Simulation summary

Formula & Space group & Theory & Result \\
\hline
CsNaCeCl6 & P-31c, trigonal & r2SCAN+rVV10 & field gradient Vzz (Cs) -2.99 ×10²¹ V/m²; field gradient's asymmetry (Cs) 0.00; quadrupole coupling size (Cs) 0.248 MHz; highest NQR line (Cs) 0.053 MHz; field gradient Vzz (Na) 0.052 ×10²¹ V/m²; field gradient's asymmetry (Na) 0.00 \\
Ba8AgAs5 & I-4, tetragonal & r2SCAN+rVV10 shifted to the HSE06 gap & refractive index at long wavelengths 3.14; electronic permittivity 9.84; refractive index at 589 nm 3.67; birefringence at long wavelengths 0.208; birefringence at 589 nm 0.373; onset of direct absorption at 1 per μm 1.52 eV \\